First-principles data

| formula | case | theory | remark | result |
|---|---|---|---|---|
| InGaZnO4 (amorphous, low density, 5.24 g/cm³) | In atom (bonded to 5 O at 2.08 to 2.23 Å), melt-quench model no. 5, without defects | r²SCAN with semicore states | such values missed their lab check, which had only other elements; a learned potential made the glass | C_Q(¹¹⁵In) 177 MHz |
| amorphous In-Ga-Zn oxide (In:Ga:Zn = 10:1:1) | In atom (bonded to 5 O; 3.32 Å from the defect) at interstitial H (charge -1; as H on metal; nearest metals In at 1.8 Å, In at 1.8 Å, In at 3.2 Å, In at 3.3 Å and In at 3.5 Å) | LAK on r²SCAN geometries | such values missed their lab check, which had only other elements; a learned potential made the glass; usually not the lowest form at this charge; includes a lasting rearrangement of the glass; the sign means little, as η is near 1 | C_Q(¹¹⁵In) -157 MHz |
| a-In–Ga–Zn–O with cation ratio In:Ga:Zn = 4:1:1 | In atom (neighbours O at 2.12, 2.12, 2.15, 2.30, 2.33 and 2.42 Å; nearest metal In at 3.18 Å; 2.7 Å from the defect) at interstitial H (charge +1; as a hydroxyl; nearest metals In at 2.6 Å, Zn at 2.6 Å, In at 2.7 Å, In at 2.8 Å and Ga at 3.2 Å) | HSE06 on r²SCAN geometries | such values missed their lab check, which had only other elements; a learned potential made the glass | C_Q(¹¹⁵In) -248 MHz; asymmetry parameter η of the electric field gradient tensor 0.70 |